First-principles data

At the r2SCAN+D3(BJ) level, Au substituting for Zn (site 2 of 2) in CdZn2S3 [P63mc] (1 in 16) (remark: doubtful: the moment doesn't fit the electron count, so bands are partly filled on this k-mesh) shows a total spin moment per cell of 0.778 μ_B and a largest single-site spin moment (m_max) of 0.200 μ_B.
According to PBEsol+DMFT, a neutral missing O atom (v_O) (3-fold site) in As2FeO6Sr2 [C2/m, #12] (cell size N_atoms = 33) has a maximum long-time d-shell magnetic moment in the paramagnetic phase of 3.861 μ_B and a maximum instantaneous local moment of a d shell of 3.881 μ_B.
At the r2SCAN level, substitutional Ir on the Ca site (Ir_Ca) in cubic CaO3Si perovskite (site fraction 1/7) shows a total spin moment per cell of 3.001 μ_B and a largest single-site spin moment (m_max) of 2.463 μ_B.
According to HSE06, a thin film exposing the (110) face of CuGaNiRh (thickness ≈ 8 Å, Au substituted for the outermost Cu) (remark: doubtful) has a DOS within ~0.2 eV of EF of 0.318 states/eV per atom.
According to LDA, the (010) surface of Se3SrZr [Pnma, #62] (7.9 Å thick film) has an IP of 5.6 eV.
When bulk PbCl2 (orthorhombic, Pnma) is measured, the band gap is 4.88 eV (298 K). At the GW (G0W0 from r2SCAN) level, the (001) surface of cotunnite PbCl2 [Pnma] (14.9 Å film) shows a calculated Eg of 4.7 eV.
According to PET-MAD-S 1.6 (machine-learned potential), a neutral missing N atom (v_N) (site 2 of 4) in ordered Hf0.375Zr0.625N [P-1, #2] (32-atom supercell, referenced to the pure elements) has a formation enthalpy of 3.2 eV.
According to r2SCAN+D4+SOC, Cd2Hg4S3Se3 [Cm, #8] has a heat of formation of -0.4 eV atom⁻¹.
According to PBEsol, a thin film exposing the (100) face of BCCoZr (thickness: approx. 10 Å, indexing: ordered cell) has a DOS within ~0.2 eV of EF of 0.505 states/eV per atom.
At the PBEsol level, CuPd6Zn2 [Fmmm, #69] shows an average volume per atom of 14 Å^3/atom.
At the PBEsol level, substitutional Cl on the S site (Cl_S) (6-fold site) in CrRaS2 [P4/nmm, #129] (site fraction 1/16) shows an a-axis length of 4.608 Å, a cell length c of 9.100 Å, an average distance from the impurity site to its closest neighbour of 2.577 Å and a relative change in volume per atom of 0.487 %.
At the MACE-MPA-0 (machine-learned potential) level, substitutional Mn on the Ni site (Mn_Ni) in Al10MoNi [R-3, #148] (site fraction 1/4) shows an energy of substitution of -0.3 eV.
According to PBEsol, the (10-10) surface of Ga3Pt2Sc3 [P-62m, #189] (12.2 Å thick film) has a calculated Eg of 0.0 eV.
According to PBEsol, the (001) surface of avogadrite (BF4K) (10.5 Å thick film) has an IP of 8.8 eV.
According to mBEEF, Ca3CoMnO6 [R-3c, #167] (remark: doubtful: it includes the strain energy of another functional's geometry) has a heat of formation of -2.6 eV atom⁻¹.
At the vdW-DF3-opt2 level, AlAsIn3P2Sb [Ima2, #46] (remark: doubtful: it includes the strain energy of another functional's geometry) shows a heat of formation of -0.2 eV atom⁻¹.
According to PBEsol, BiO8TaY2 [I-4m2, #119] has a heat of formation of -2.6 eV atom⁻¹.
According to r2SCAN, Y5NiSe4 [I4/m] has an a-axis length of 9.075 Å, a cell length c of 5.793 Å, a mass density of 5.702 g/cc, a ⟨dNN⟩ of 2.766 Å and a shortest nearest-neighbor distance of 2.658 Å.
According to HSE06, the (11-20) surface of BaSn2SrZn2 [P-3m1, #164] (6.9 Å thick film) has a work function Φ of 3.6 eV.
At the r2SCAN level, the (101) surface of CaPt5Y4 [P4/mmm, #123] (10.2 Å thick film) shows a work function Φ of 3.6 eV.
At the DD-r2SCANH level, Au2Ba5O8 [I4/mmm, #139] shows a calculated maximum bandgap in the neighbourhood of the Fermi energy of 3.321 eV and a calculated energy separation between the highest filled and lowest empty states of 3.321 eV.
According to r2SCAN, F6Tl2V [Fm-3m, #225] has a heat of formation of -2.7 eV atom⁻¹.
At the HSE06 level, the (101) surface of Cr8Mo [I4/mmm, #139] (10.8 Å thick film) shows a DOS within ~0.2 eV of EF of 0.514 states/eV per atom.
According to PBEsol, a (010) film of SrAg2In5 (about 12 Å thick (on the ordered crystal's own axes), with Pb for the outermost In) has a DOS within ~0.2 eV of EF of 0.445 states/eV per atom.
At the MS0 level, CaCl8SrZn2 [I-4, #82] shows an average volume per atom of 25 Å^3/atom.
According to PBEsol, the (100) surface of AuAg2SiSe4 [I-42m] (11.5 Å film) has a CBM depth below vacuum of 5.7 eV.
According to r2SCAN, Al6CuPd5 [P2/m, #10] has a DOS within ~0.4 eV of EF of 0.253 states/eV per atom.
At the HSE06 level, GaInNi4Zr2 [P-3m1, #164] shows a DOS within ~0.2 eV of EF of 0.504 states/eV per atom.
At the WC level, the (100) surface of GaIr2Ti [I4/mmm, #139] (4.1 Å thick film) shows a work function Φ of 4.3 eV.
At the MACE-MPA-0 (machine-learned potential) level, Ga2GeO5 [C2/c, #15] shows an average volume per atom of 11 Å^3/atom.
According to LAK, OsTa3 [P4/mmm, #123] has an average volume per atom of 18 Å^3/atom.
At the HSE06 level, Ta substituting for Zr in Zr2Pd9Ga [P4/mmm] (1 in 4) shows a DOS within ~0.4 eV of EF of 0.101 states/eV per atom.